1. Cu2ZnGeTeS3 in Cm: r²SCAN with spin–orbit coupling valence-band spin splitting Δv 5 meV, valence-band spin-splitting constant 0.42 eV Å, spin-splitting energy ΔE (CB) 11 meV, linear spin-splitting coefficient of the conduction band 0.55 eV Å
2. Hf3NbPd2 in P4/mmm: r2SCAN dNN(Hf–Pd) 2.83 Å, dNN(Hf–Nb) 2.91 Å
3. HfPdCuAl in P-6m2: r2SCAN reflectivity (450 nm) 44 %, reflectivity (550 nm) 46 %, reflectivity (633 nm) 44 %, reflectivity (650 nm) 44 %
4. Cr5Ga in Cmmm: r2SCAN interband ε2 at 3 eV 22, interband ε2 at 5 eV 11
5. Pb2BrCl3 in P3m1: HSE06 theoretical energy gap 3.62 eV
6. NiRhTe4 in C2/m: r²SCAN+rVV10 D(EF) with spin-orbit interaction 0.35 per eV per atom
7. MgNb2Rh3Bi3 in Cc: HSE06 theoretical minimum direct band gap 1.27 eV, bandgap calculated with spin–orbit coupling (SOC) 1.21 eV, theoretical spin-orbit-corrected direct band-gap energy 1.21 eV
8. Ag15InSn4 in P4/mmm: r2SCAN g(EF) 0.31 per eV per atom
9. CsCoScCl6 in C2: r²SCAN+U+rVV10 NV (300 K) 3e+20 per cm³, energy separation to the next valence band of the same spin 0.01 eV, energy distance to the opposite-spin VBM 0.07 eV
10. K2LiEuCl6 in Fm-3m: r²SCAN+rVV10 spin splitting between the valence band edges 0.17 eV, conduction band edge splitting ΔEc between spin channels 4.04 eV
11. AlSbO4 in Pnc2: r²SCAN shifted to the HSE06 gap photon energy at which the direct absorption coefficient reaches 1 μm⁻¹ 4.25 eV, theoretical excess of the optical onset over the energy gap 0.28 eV, photon energy at which the direct absorption coefficient reaches 10 μm⁻¹ 5.79 eV, α_dir(589 nm) 0.00 per μm, maximum theoretical PV efficiency for a 0.5-micrometer-thick absorber (direct absorption only) 0.0 %
12. Sr3In in Immm: r2SCAN formation energy from the elements -0.25 eV/atom
13. Tl2PbMnO6 in R3: HSE06 theoretical energy gap 1.47 eV
14. cubic SrNiO3: r²SCAN+U CIE 1976 lightness 64, redness (a*) 11, CIE b* 7, CIELAB chroma C* 13
15. C22H28N2O6 in P-1: r²SCAN+rVV10 energy separation between the two highest valence bands 0.12 eV
16. Ru(CO)3(BF4)2·3H2O in R-3: r²SCAN+rVV10 EFG tensor eigenvalue Vzz for Ru 1.22 ×10²¹ V/m², Ru quadrupolar asymmetry parameter ηQ 0.00, absolute value of eQV_zz/h at the ruthenium nucleus 13.6 MHz, highest pure quadrupole resonance frequency of ruthenium 4.07 MHz, EFG tensor eigenvalue Vzz for C -6.58 ×10²¹ V/m², C quadrupolar asymmetry parameter ηQ 0.01
17. ZrCo4Zn in F-43m: r2SCAN mean Bader charge on zirconium atoms 1.55 e, mean Bader charge on cobalt atoms -0.41 e, mean Bader charge on zinc atoms 0.07 e
18. NiRuRh6 in P4/mmm: r2SCAN EFG tensor eigenvalue Vzz for Ni -3.25 ×10²¹ V/m², Ni quadrupolar asymmetry parameter ηQ 0.01, absolute value of eQV_zz/h at the nickel nucleus 12.7 MHz, highest pure quadrupole resonance frequency of nickel 6.36 MHz, EFG tensor eigenvalue Vzz for Ru -0.57 ×10²¹ V/m², Ru quadrupolar asymmetry parameter ηQ 0.51
19. Ca3CdBr8 in R-3m: r²SCAN+rVV10 V/N 31.2 Å3/atom
20. beta-Ag2CdI4 in I-42m: r²SCAN+rVV10 energy separation between the two highest valence bands 0.00 eV
21. Cs4CeSm3S8 in R-3m: r²SCAN+rVV10 (remark: 4f levels left out) theoretical energy gap 0.52 eV
22. LaMg2Au4In in R-3m: r2SCAN absolute value of eQV_zz/h at the magnesium nucleus 8.21 MHz, highest pure quadrupole resonance frequency of magnesium 2.46 MHz, EFG tensor eigenvalue Vzz for In 1.16 ×10²¹ V/m², In quadrupolar asymmetry parameter ηQ 0.00, absolute value of eQV_zz/h at the indium nucleus 21.7 MHz, highest pure quadrupole resonance frequency of indium 3.61 MHz
23. CoAl3 in C2/m: r2SCAN V/N 14.2 Å3/atom
24. Ba2MgAg in Cmcm: r2SCAN mean Bader charge on barium atoms 0.93 e, mean Bader charge on magnesium atoms 0.07 e, mean Bader charge on silver atoms -1.93 e